Y4CS2 (Cmmm) by r2SCAN => volume 22.7 Å³ per atom
CaZn3Ge2 (C2/m) by r2SCAN+rVV10 => volume 18.4 Å³ per atom